First-principles data

stack of MoS2, MoS2 and WS2 (bottom to top) in AbA BcB CaC stacking, stacking written from the bottom layer up, anion sites capitalized, lattice mismatch fully accommodated by strain | HSE06 on r2SCAN+rVV10 geometries (remark: not checked against measurements) | calculated band gap 1.49 eV
gaseous ZnH(SH), name: hydrido(sulfanyl)zinc | ωB97X-D3(BJ) | zero-point vibrational energy (ZPVE) 0.412 eV
bond scission of adsorbed CH2CC that gives CHCC* and H* on nickel (111) | r2SCAN+rVV10//rev-vdW-DF2 (remark: not checked against measurements) | ΔE_rxn (species adsorbed separately) 0.24 eV
freestanding (001)-oriented ZrO2 thin film 6 cation layers thick, cut from the ferroelectric orthorhombic Pca2_1 phase, polar axis along c, 1×2 cell, OH⁻ added to the positive face and H⁺ to the negative face, 2 of each per 53 Å² cell | r2SCAN+rVV10 (remark: not checked against measurements) | relative polar displacement (film center/bulk, along P_bulk) 108 % | mid-film cation–anion polar displacement (in-plane magnitude) 0.015 angstrom | surface-normal component of the polar displacement at mid-thickness (cations vs. anions, toward the positive face) 0.312 angstrom
lutetium-doped tetragonal ZrO2 (space group P42/nmc) with Lu on 18.8% of its cation sites and compensating vacancies on 4.69% of its O sites, zero pressure, one Zr26Lu6O61 SQS | r2SCAN+rVV10 (remark: not checked against measurements; nearer to cubic than to tetragonal) | ε∞ (mean) 4.88
holes self-trapped as a peroxide in the +2 charge state in amorphous indium zinc oxide (In:Zn atomic ratio 5:1), on atoms within a few Å of an O site at the top of the valence band, originally bonded to Zn at 1.97 Å, Zn at 1.99 Å, In at 2.11 Å, In at 2.28 Å | HSE06 hybrid DFT (remark: a learned potential made the glass; not checked against measurements, and a related check on crystals missed; a single hole may be bound too weakly; one site in one model) | effective U of the defect -0.66 eV
atomic Si adsorbed on Si-terminated CoSi2(111) precovered with 16.1 Si per nm², lateral cell area: 1.49 nm² | RPBE//rev-vdW-DF2 (remark: the same calculation in rev-vdW-DF2 missed its lab check on clean surfaces; the clean surface's cell may differ in width) | change in adsorbate binding energy from the clean surface (positive = weakened, negative = strengthened) 0.58 eV
gas-phase reaction Ca(OiPr)2 → Ca(OH)(OiPr) + propene | CCSD(T)//PBE0-D3(BJ) (remark: not checked against measurements) | ΔH‡_298K for a single step 269.3 kJ/mol
bare RuAl(110), C atom (in C8H10O2Ru; bonded to O and Ru, and to 2 Ru and Al of the surface; one of 2 alike) of reacted tricarbonyl(2,3-dimethylbutadiene)ruthenium (split into C8H10O2Ru (on Al and Ru) and CO (on Ru)), coverage 1.00 per nm² | RPBE ΔSCF on r2SCAN+rVV10 geometries (remark: its lab check passed, but had no case like this; other products may be lower) | BE(C 1s) relative to the Fermi edge with single-line experimental calibration 285.19 eV
gaseous SiHClBrI, name: bromochloroiodosilane | ωB97X-D3(BJ) | zero-point vibrational energy (ZPVE) 0.356 eV | lowest harmonic frequency 100 cm-1 | ω_max (harmonic) 2322 cm-1
amorphous Al2O3 substrate (OH density 7.2/nm²) after the Ru(tmm)(CO)3 precursor chemisorbs on O-H* without ligand loss to give O-Ru(CO)3(tmm·H)*, reaction Ru(CO)3(tmm·H)* + H2 → Ru(CO)2(tmm·H)(H2)* + CO, slab cell with a surface area of 1.11 nm² | ωB97M-V//r2SCAN+rVV10 (remark: not checked against measurements; a higher saddle may lie on the way; a lower path may exist; one patch of a glass that a learned potential made; the ligand could probably leave far faster unaided; the precursor's own reaction is doubtful; the saddle covers only part of the step; the saddle may be that of another motion; the slab has a lower form) | transition-state energy relative to the adsorbed state 1.26 eV | energy of the transition state with respect to the separated reactants 1.13 eV
α-quartz SiO2 (space group P3221), Ge on Si's site next to interstitial F, charge 0, spin 1/2, about C1 symmetry, nucleus: Si with 4 O at 1.60 to 1.67 Å, 1.67 Å from the atom with the most spin | DD-PBE0 on HSE06 geometries (remark: HSE06, which gave the structure, may spread the hole too far) | integrated spin magnetization in the atom's Voronoi volume -0.006 electrons
wurtzite CoO(0001) with 5.7 bridging OH per nm² (a model of native cobalt oxide), reaction [C4H9S]* + Ru(EtCp)2 → EtCp* + [C4H9S]Ru(EtCp) (Ru(EtCp)2 = bis(ethylcyclopentadienyl)ruthenium) at a full inhibitor layer of butanethiol (bound by BuSH + OH* → C4H9S* + H2O; 5.7 per nm²), slab cell with a surface area of 1.40 nm² | r2SCAN+rVV10 (remark: not checked against measurements; a structure isn't fully relaxed; from a constrained structure, not a true saddle) | energy of the transition state with respect to the separated reactants 9.15 eV | transition-state energy relative to the adsorbed state 9.66 eV
In-Ga-Zn oxide (amorphous, 2:1:2 metal atomic ratio), O atom (bonded to 1 In, 1 Ga and 2 Zn; 1.99 Å from the defect) at an O vacancy (charge +2; the missing O was bonded to 2 In, 1 Ga and 1 Zn; nearest metals Zn at 2.0 Å, Ga at 2.4 Å, In at 2.4 Å, In at 2.4 Å and Zn at 3.2 Å) | r2SCAN meta-GGA (remark: not checked against measurements; a learned potential made the glass; includes a lasting rearrangement of the glass; without the cell's charged background, about 0.2 eV higher per unit of positive charge; with the core hole its sign may differ) | initial-state O 1s core-level binding energy shift relative to the O average in the defect-free film 0.85 eV | initial-state O 1s core-level shift (CLS) from the same atom's binding energy in the pristine structure 0.60 eV
(021) twin boundary in monoclinic HfO2 | GGA-PBEsol (remark: not checked against measurements) | specific grain boundary energy 1.213 J m-2
amorphous InGaZnO4 with a low mass density of 5.53 g cm⁻³, Zn atom (with a share of the trapped electrons; neighbours O at 1.96, 2.06 and 2.12 Å; nearest metal Ga at 2.55 Å; 1.65 Å from the defect) at an O vacancy (charge 0; the missing O was bonded to 2 In, 1 Ga and 1 Zn; nearest metals Ga at 1.4 Å, Zn at 1.6 Å, In at 2.5 Å, In at 2.9 Å and Ga at 3.1 Å) | LAK ΔSCF on r2SCAN geometries (remark: not checked against measurements; a learned potential made the glass) | Zn 2p core-level binding energy shift relative to the Zn average in the defect-free film 0.02 eV
the aqueous cleavage of the Si-H bond of SiHF2-H by HF, 3 further explicit waters, etchant at 1 mol/L, associative path | PBE0-D3(BJ)/SMD//B3LYP-D4 (remark: this method missed its lab check) | ΔG‡(25 °C, largest rise from reactants or any earlier minimum) 50.5 kJ/mol | lg(k/s⁻¹) per bond from Eyring theory at 25 °C and c(etchant) = 1 mol/L 3.9
near-interfacial V_O in an amorphous HfO2/In3GaZn2O8 bilayer, both layers amorphous, 2.8 Å into the amorphous In3GaZn2O8 from interface 2, total charge +2, reaction: H in the O vacancy + H on a nearby anion → the vacancy + H2 | HSE06 hybrid DFT (remark: one path at one site in one model; not checked against measurements) | barrier height for the reverse reaction 0.09 eV
a-Si2N2O with NH2, OH and NH surface densities of 1.7, 3.4 and 3.4 nm⁻², Si2H6 adsorbed, slab cell with a surface area of 1.18 nm² | r2SCAN+rVV10 (remark: not checked against measurements; one patch of a glass that a learned potential made; the slab has a lower form) | adsorption energy for molecular (undissociated) adsorption, negative if favorable -0.47 eV
bare (110) face of Mo, recoil ejection of Mo from the surface, Mo PKA (outermost, 10 Mo–Mo bonds to the surface), E_PKA = 8.041 eV at 0° to the outward normal, 0.84 nm² cell, 0 K, 1 trajectory | r2SCAN molecular dynamics | upward displacement of the Mo atom at 14.4 fs 0.57 angstrom | upward displacement of the Mo atom at 26.79 fs 1.01 angstrom | upward displacement of the Mo atom at 43.26 fs 1.55 angstrom | upward displacement of the Mo atom at 62.05 fs 2.08 angstrom | upward displacement of the Mo atom at 80.08 fs 2.52 angstrom | upward displacement of the Mo atom at 105.96 fs 3.05 angstrom
bond scission of adsorbed SiF3 that gives SiF2* and F* on iridium (211) | harmonic transition-state theory on RPBE//rev-vdW-DF2 | log₁₀ of the forward rate constant kf (s⁻¹) at 200 °C -1.1 | log₁₀ of the forward rate constant kf (s⁻¹) at 300 °C 1.3 | log₁₀ of the forward rate constant kf (s⁻¹) at 400 °C 2.9 | 300 °C reverse rate constant per site at unit coverages, log10(k/s⁻¹) 5.7
In-Ga-Zn oxide (amorphous, 1:3:6 metal atomic ratio), Zn atom (bonded to 3 O; to 4 O without the defect; 2.73 Å from the defect) at interstitial H (charge -1; as H on metal; nearest metals Zn at 1.6 Å, Zn at 1.7 Å, Zn at 2.7 Å, Zn at 3.0 Å and Zn at 3.0 Å) | HSE06 on r2SCAN geometries (remark: such values missed their lab check; a learned potential made the glass; usually not the lowest form at this charge; the sign means little, as η is near 1) | nuclear quadrupole coupling constant C_Q of ⁶⁷Zn -42.7 MHz
a-In-Ga-O (cation ratio In:Ga = 1:1), O atom (of a hydroxyl; neighbours In at 2.07 Å (which has 4 O), In at 2.18 Å (5 O); H at 0.981 Å; 0.98 Å from the defect) at interstitial H (charge +1; as a hydroxyl; nearest metals In at 2.6 Å, In at 2.7 Å, Ga at 2.8 Å, In at 2.8 Å and Ga at 2.9 Å) | LAK on r2SCAN geometries (remark: such values missed their lab check; a learned potential made the glass; the sign means little, as η is near 1) | ¹⁷O quadrupole coupling C_Q (eQV_zz/h) -5.43 MHz | electric-field-gradient (EFG) asymmetry η 0.93
dissociative electron attachment to gas-phase TiClBr2 yielding Cl⁻ and TiBr2 | ωB97M-V//ωB97X-D3(BJ) (remark: not checked against measurements) | 0 K thermochemical threshold energy 0.72 eV
the reaction NbH3Cp2(g) + 43/12 SiH2I2(g) → NbSi2(s) + 19/12 SiI4(g) + 10/3 CH3CCH(g) + 3 H2(g) + 5/6 HI(g) | optB88-vdW//rev-vdW-DF2 (remark: this method missed its lab check, putting depositions too far uphill) | reaction energy from total electronic energies 4.07 eV | reaction free energy at 200 °C with each gas at 1 bar 1.15 eV | reaction free energy at 300 °C with each gas at 1 bar 0.56 eV | reaction free energy at 400 °C with each gas at 1 bar -0.02 eV
B19 WIr (space group Pmma), r2SCAN structure, axes b < a < c | r2SCAN meta-GGA | product of bulk resistivity and electron mean free path for current along a, with constant mean free path 6.91 ×10⁻¹⁶ Ω m² | ρ₀λ product along b (constant mean free path approximation) 6.89 ×10⁻¹⁶ Ω m² | (ρ₀λ)_c, constant mean free path 9.31 ×10⁻¹⁶ Ω m² | constant-mean-free-path ρλ (harmonic mean over the three principal axes) 7.55 ×10⁻¹⁶ Ω m²
a-Ga-Zn-O (cation ratio Ga:Zn = 2:1), O atom (bonded to 2 Ga and 2 Zn; 3.26 Å from the defect) at interstitial H (charge +1; as a hydroxyl; nearest metals Ga at 2.2 Å, Ga at 2.3 Å, Ga at 2.6 Å, Ga at 2.8 Å and Ga at 3.4 Å) | r2SCAN meta-GGA (remark: not checked against measurements; a learned potential made the glass; without the cell's charged background, about 0.2 eV higher per unit of positive charge; with the core hole its sign may differ) | initial-state O 1s core-level binding energy shift relative to the O average in the defect-free film -0.30 eV | initial-state O 1s core-level shift (CLS) from the same atom's binding energy in the pristine structure 0.12 eV
Na3Pt4Ge4 (space group I-43m), r2SCAN structure | LAK + Boltzmann transport with a constant mean free path (remark: not checked against measurements) | transverse ordinary magnetoresistance Δρ/ρ0 (three-axis mean, B × mean free path = 100 T·nm) 2.3 % | transverse ordinary magnetoresistance Δρ/ρ0 (three-axis mean, B × mean free path = 1000 T·nm) 33 % | orbital Δρ∥/ρ0 averaged over three axes at Bℓ = 100 T·nm 1.4 % | orbital Δρ∥/ρ0 averaged over three axes at Bℓ = 1000 T·nm 17 %
(001)-oriented ferroelectric BaTiO3 film (P4mm) sandwiched between short-circuited rhodium-terminated RhAl(001) electrodes, 16 cation planes thick, ending in TiO2 below and BaO above, CsCl-type RhAl strained to fit the film, abrupt single-domain model, polarized toward the top interface, reached by spontaneous reversal from the opposite polarity, at the interface that the polarization points toward | r2SCAN+rVV10 (remark: not checked against measurements; the electrode is strained by up to 5.7%) | vertical distance between the outermost film cations and the electrode's surface plane 3.02 angstrom | corrugation of the electrode plane nearest the film 0.05 angstrom | net charge of the nearer electrode half by Bader partitioning, normalised to interface area -1.95 e/nm² | average atoms-in-molecules (AIM) charge q(O) of the film's outermost oxygen -1.23 e | max. height of film O above the film's terminating cation layer -0.14 angstrom
In-Ga-Zn oxide (amorphous, 3:1:2 metal atomic ratio), O atom (bonded to 2 In and 2 Zn; 3.90 Å from the defect) at an O vacancy (charge 0; the missing O was bonded to 1 In and 3 Zn; nearest metals In at 1.7 Å, Zn at 2.0 Å, Zn at 2.3 Å, Zn at 2.5 Å and Zn at 3.4 Å) | r2SCAN meta-GGA (remark: not checked against measurements; a learned potential made the glass; it may ionize in a larger cell; with the core hole its sign may differ) | initial-state O 1s core-level binding energy shift relative to the O average in the defect-free film 0.14 eV | initial-state O 1s core-level shift (CLS) from the same atom's binding energy in the pristine structure 0.01 eV
[WO2(H3SiO4)2(H2O)2] species in an aqueous medium, distorted octahedral, singlet, ligand bound by 2 O, protonated at O ×6; ligand, in any protonation state: silicate | B3LYP-D4/C-PCM with no outer waters | r(W–O_lig) 1.937 angstrom | r(W-oxo) 1.733 angstrom | shortest W–OH2 bond length 2.335 angstrom | largest W–Ow bond distance 2.340 angstrom
(2×1)-reconstructed Si(100) with OH/H-capped dimers (one of each per dimer), every OH on the same side of the row, etch step (*Si)2(*SiH)Si(OH) + HF(g) + HF(g) → (*Si)(*SiH)SiF(OH) + *SiH + HF(g) (HF breaking the Si-Si back bond, with a second HF as the proton's relay), A = 1.18 nm² per surface cell | r2SCAN+rVV10 | equilibrium length of the newly formed Si-F bond in the optimized product structure 1.62 angstrom | equilibrium length of the newly formed Si-H bond in the optimized product structure 1.48 angstrom